crystal; space group; functional; result
Pd3SrAs; P4/nmm; DFT-r2SCAN; resistivity–mean free path product along the worst axis 22.5 ×10⁻¹⁶ Ω m²
K8HBr3Cl4; R-3m; r2SCAN+rVV10; calculated E_gap 4.0 eV
Cu2NaSbCl6; R-3; r2SCAN+rVV10; "ΔE_hull 54 meV atom⁻¹; cohesive energy per atom 3.07 eV per atom; ρ 3.39 g/cm3; heat of formation with spin-orbit effects included -1.064 eV per atom"
RhAcPO; P4/nmm; DFT-r2SCAN; "ratio of absorption cross-section to particle volume for a small sphere suspended in water at wavelengths of 400 to 700 nm 13 μm²/μm³; ratio of absorption cross-section to particle volume for a small sphere suspended in water at wavelengths of 700 to 1350 nm 11 μm²/μm³"
Cu2Sc3Y2; C2/m; DFT-r2SCAN; formation energy from the elements -0.1 eV per atom
FeNa2KO3; Pnma; DFT-HSE06; "size of the largest magnetic moment inside any iron atomic sphere 3.70 μ_B; size of the largest magnetic moment inside any oxygen atomic sphere 0.21 μ_B"
BiSr2Cs2P; P4mm; r2SCAN with spin–orbit coupling; "SOC-induced valence-band spin splitting 0.00 meV; spin-splitting energy ΔE (CB) 0.00 meV; linear spin-splitting coefficient of the conduction band 0.14 eV Å"
IrZrBa2O6; Fm-3m; DFT-HSE06; calculated E_gap 0.0 eV
Ca3Li2Br8; Cmce; r2SCAN+rVV10; me* 1.10 m_e
LiAl2(OH)6Br; P63/mcm; r2SCAN+rVV10; formation energy from the elements -1.9 eV per atom
GaCuSr2; R3m; r2SCAN+rVV10; "volume dependence of the magnetic moment, ∂ln m/∂ln V -3.55; hydrostatic bulk modulus 20.8 GPa"
AuV2O6; P-1; r2SCAN+U; "hole mass along an axis tilted 26° from [11−1] 7.5 m_e; hole mass along an axis tilted 19° from [011] 27 m_e; hole mass along an axis tilted 14° from [1−11] 36 m_e"
tavorite lithium cobalt fluorosulfate; -; r2SCAN+U; "G 31.3 GPa; modulus of elasticity in tension 81.2 GPa; lateral contraction ratio ν 0.30; ρ 3.39 g/cm3; hydrostatic bulk modulus 64.0 GPa; universal anisotropy index A^U 0.82"
NpLa3Tl3S8; R-3m; r2SCAN+rVV10; V/N 30 Å3/atom
NaFe(PO4)F; Pbcn; DFT-HSE06; "size of the largest magnetic moment inside any iron atomic sphere 4.02 μ_B; size of the largest magnetic moment inside any fluorine atomic sphere 0.13 μ_B; size of the largest magnetic moment inside any oxygen atomic sphere 0.12 μ_B"
Pd2AuSe3; P-3m1; DFT-r2SCAN; "mean Bader atomic volume of palladium 16.3 Å^3; mean Bader atomic volume of gold 22.2 Å^3; mean Bader atomic volume of selenium 21.7 Å^3"
CsTl2SbCl6; R3; r2SCAN+rVV10; "Vzz at the Cs nucleus 7.23 ×10²¹ V/m²; EFG asymmetry parameter η at the Cs site 0.00; abs(CQ) for Cs 0.600 MHz; max. NQR freq. (Cs) 0.128 MHz; Vzz at the Sb nucleus -5.66 ×10²¹ V/m²; EFG asymmetry parameter η at the Sb site 0.00"
HgTlCsBr4; P2_1/m; r2SCAN+rVV10 shifted to the HSE06 gap; "index of refraction for 589 nm light polarized perpendicular to the bc-plane 2.01; nb(589 nm) 2.02; refractive index along the c axis at 589 nm 2.12"
Ag5TlTe4; Immm; r2SCAN+rVV10; "mean Bader atomic volume of thallium 27.1 Å^3; mean Bader atomic volume of silver 23.0 Å^3; mean Bader atomic volume of tellurium 32.7 Å^3"
AcCsO2; R-3m; DFT-r2SCAN; "conduction-band density-of-states effective mass 1.3 m_e; conduction band effective density of states Nc at 300 K 3.6e+19 cm^-3; energy separation between the two lowest conduction bands 2.48 eV; hole effective mass 1.1 m_e; valence-band density-of-states effective mass 3.5 m_e; effective density of states in the valence band at 300 K 1.7e+20 cm^-3"
Al2In4Sr3; C2/m; DFT-r2SCAN; "stiffness coefficient c44 31.2 GPa; stiffness coefficient c55 21.1 GPa; stiffness coefficient c66 34.3 GPa; stiffness coefficient c15 -0.1 GPa; stiffness coefficient c25 -3.6 GPa; stiffness coefficient c35 -12.1 GPa"
Rh4CoCa2B4; Fmmm; DFT-r2SCAN; "free-carrier plasma frequency 3.30 eV; Fermi-surface rms average of vF 3.97 ×10⁵ m/s; bulk resistivity × electron mean free path 19.7 ×10⁻¹⁶ Ω m²; lowest free-carrier plasma energy 2.29 eV; largest intraband plasma frequency 4.14 eV; resistivity scaling figure of merit ρλ for the best axis 13.3 ×10⁻¹⁶ Ω m²"
FeK3Rb3Br8; C2/m; r2SCAN+U+rVV10; "hole mass along an axis tilted 23° from [101] 21 m_e; hole mass along an axis tilted 11° from [10−1] 45 m_e; effective mass of holes in the b direction 48 m_e"
Rh4Ca3Ge4; Immm; DFT-r2SCAN; density of states at the Fermi level 0.41 per eV per atom
Tl2MnBr2Cl2; C2/m; r2SCAN+U+rVV10; "abs(CQ) for Cl 13.3 MHz; max. NQR freq. (Cl) 6.72 MHz"
CuPd4La2Si3; P-4m2; DFT-r2SCAN; V/N 18 Å3/atom
Cu13Mg3; P4mm; DFT-r2SCAN; resistivity–mean free path product along the worst axis 14.1 ×10⁻¹⁶ Ω m²
niobium indium carbide MAX phase; -; DFT-r2SCAN; "ħω_p (intraband, unscreened) 4.24 eV; minimum unscreened ħω_p over polarizations 3.18 eV; lowest plasmon energy 17.50 eV; fraction of incident sunlight absorbed by an opaque specimen 48 %; light transmittance τv of a 10 nm layer 24 %; spectral width of the indefinite-permittivity range 0.00 eV"
Fe8Sn; I4/mmm; DFT-r2SCAN; "iron 3d density of states at the Fermi energy per eV per iron atom 0.63; tin 5s density of states at the Fermi energy per eV per tin atom 0.060; tin 5p density of states at the Fermi energy per eV per tin atom 0.28"
PdRh2NiSc4; R-3m; DFT-r2SCAN; "number of 4d electrons per palladium atom in filled states 9.3; occupied Pd 4d band center relative to the Fermi level -3.91 eV"
cobaltic sulfate; Pbcn; r2SCAN+U; "effective mass of holes in the b direction 4.0 m_e; effective mass of holes in the a direction 7.8 m_e; mh* along c 10 m_e"
dichromium triselenide; P-31c; DFT-r2SCAN; "number of 3d electrons per chromium atom in filled states 4.7; occupied Cr 3d band center relative to the Fermi level -2.39 eV; number of 4p electrons per selenium atom in filled states 4.6; occupied Se 4p band center relative to the Fermi level -3.12 eV"